Compound  Symmetry  Case  Functional  Theoretical band gap [eV]
Sn4Se5S3  Cm  +0.5% uniaxial strain along [100]  HSE06@PBE  1.02
LiLu<sub>4</sub>AlSe<sub>8</sub>  F-43m  (110) in-plane biaxial strain of -2.4%  HSE06@PBE  1.30